Computed values

At the hybrid DFT (HSE06) level, Sc on Zr's site next to a vacancy of O in monoclinic ZrO2 [P21/c] (charge 0, spin 1/2, on the O site with 3 Zr at a mean 2.09 Å, about C1 symmetry, nucleus: O with 2 Zr at 2.03 to 2.06 Å and 1 Sc at 2.13 Å, 3.62 Å from the atom with the most spin) shows a net p spin on the atom (in its PAW sphere) of 0.010 electrons.
At the hybrid DFT (HSE06) level, C on O's site next to Y on Hf's site in HfZrO4 [Pc] (polar orthorhombic phase, Hf and Zr in alternate (001) planes, charge 0, spin 1/2, on the O site with 2 Hf and 2 Zr at a mean 2.19 Å, about C1 symmetry, nucleus: O with 2 Zr at 2.03 to 2.17 Å and 1 Hf at 2.11 Å, 2.69 Å from the atom with the most spin) (remark: this charge is never the stable one) shows a net p spin on the atom (in its PAW sphere) of 0.023 electrons.
According to hybrid DFT (HSE06), Si_Hf–Si_Hf in zircon-type HfSiO4 (charge +3, spin 3/2, about C1 symmetry, nucleus: O with 1 Si at 1.70 Å and 1 Hf at 2.36 Å, with the most spin) has a net p spin on the atom (in its PAW sphere) of 0.704 electrons.
At the hybrid DFT (HSE06) level, Mn_Ga–Li_Ga in GaN (charge 0, spin 1, about Cs symmetry, nucleus: N with 1 Mn at 1.71 Å, 2 Ga at 2.00 Å and 1 Li at 2.27 Å, 1.71 Å from the atom with the most spin) shows a net p spin on the atom (in its PAW sphere) of -0.072 electrons.
According to hybrid DFT (HSE06), Cu_i–Ca_Hf in m-HfO2 (charge 0, spin 1/2, about C1 symmetry, nucleus: O with 1 Cu at 1.94 Å and 3 Hf at 2.15 to 2.21 Å, 1.94 Å from the atom with the most spin) has a net p spin on the atom (in its PAW sphere) of 0.072 electrons.
According to hybrid DFT (HSE06), v_O–La_Zr in ZrSiO4 [I41/amd] (charge -2, spin 1/2, about Cs symmetry, nucleus: O with 1 Si at 1.60 Å, 1 Zr at 2.15 Å and 1 La at 2.39 Å, 2.15 Å from the atom with the most spin) has a net p spin on the atom (in its PAW sphere) of -0.002 electrons.
At the hybrid DFT (HSE06) level, Be_B–Be_B in h-BN [P63/mmc] (at the measured lattice, charge 0, spin 1, about C1 symmetry, nucleus: N with 2 B at 1.46 to 1.47 Å and 1 Be at 1.65 Å, 2.71 Å from the atom with the most spin) shows a net p spin on the atom (in its PAW sphere) of 0.403 electrons.
At the hybrid DFT (HSE06) level, v_Mg–Sc_Mg in MgO (charge 0, spin 1/2, about Cs symmetry, nucleus: O with 5 Mg at 2.00 to 2.06 Å, 3.06 Å from the atom with the most spin) (remark: HSE06, which gave the structure, may spread the hole too far) shows a net p spin on the atom (in its PAW sphere) of 0.031 electrons.
At the hybrid DFT (HSE06) level, the Os_Ge defect in tetragonal GeO2 (charge 0, spin 1, about D2h symmetry, nucleus: O with 2 Ge at 1.86 to 1.89 Å and 1 Os at 1.97 Å, 1.97 Å from the atom with the most spin, mean of 4 alike) shows a net p spin on the atom (in its PAW sphere) of 0.055 electrons.
According to hybrid DFT (HSE06), Ca on Ga's site in β-Ga2O3 [C2/m] (charge 0, spin 1/2, on the Ga site with 6 O at a mean 2.00 Å, about C1 symmetry, nucleus: O with 2 Ga at 1.91 to 2.07 Å and 1 Ca at 2.32 Å, with the most spin) has a net p spin on the atom (in its PAW sphere) of 0.680 electrons.
According to hybrid DFT (HSE06), the Zr_Y defect in C-type Y2O3 (charge 0, spin 1/2, on the Y site with 6 O at a mean 2.28 Å, about C3 symmetry, nucleus: O with 4 Y at 2.24 to 2.31 Å, 4.09 Å from the atom with the most spin, mean of 3 alike) has a net p spin on the atom (in its PAW sphere) of 0.007 electrons.
At the hybrid DFT (HSE06) level, Hf on Si's site next to Sn on Si's site in alpha-quartz SiO2 [P3221] (charge -1, spin 1/2, about C1 symmetry, nucleus: O with 2 Si at 1.61 to 1.62 Å, 3.14 Å from the atom with the most spin) (remark: a lower, rearranged state exists) shows a net p spin on the atom (in its PAW sphere) of 0.017 electrons.